Calculated properties

Mn diffusion along the Σ13 (510)[001] symmetric tilt grain boundary in fcc Cu was studied in PBEsol (remark: the same calculation in r2SCAN missed its lab check), where its migration energy of the Mn–vacancy pair on Cu sites along [001] equals 1.15 eV, its migration energy of the Mn–vacancy pair on Cu sites along [15̄0] equals 1.66 eV, its activation energy for migration of the Mn interstitial or interstitialcy along [001] equals 0.72 eV and its activation energy for migration of the Mn interstitial or interstitialcy along [15̄0] equals 2.03 eV.